DFT results

We ran DFT-r2SCAN on TiN in Fm-3m (under a constant hydrostatic tension of 2 GPa, in tension along [100], other stresses relaxed, stress and strain counted from the hydrostatic state) (remark: past the first instability in r2SCAN) and found that its shortest Ti-N distance (among the unstrained crystal's neighbours, at the highest stress) is 2.08 Å and its longest Ti-N distance (among the unstrained crystal's neighbours, at the highest stress) is 2.44 Å.
We ran PBE0-D3(BJ) on gaseous Ti(NH2)3(NMe2) and found that its shortest Ti-N distance (centre to ligand) is 1.875 Å, its longest Ti-N distance (centre to ligand) is 1.906 Å, its intrinsic atomic orbital charge on the central Ti is 1.39 e and its Bader charge on the central Ti is 2.17 e.
We ran PBE0-D3(BJ) on gaseous Ti(NMe2)3(OAc) and found that its shortest Ti-N distance (centre to ligand) is 1.872 Å, its longest Ti-N distance (centre to ligand) is 1.899 Å, its shortest Ti-O distance (centre to ligand) is 2.117 Å, its longest Ti-O distance (centre to ligand) is 2.198 Å, its intrinsic atomic orbital charge on the central Ti is 1.36 e and its Bader charge on the central Ti is 2.15 e.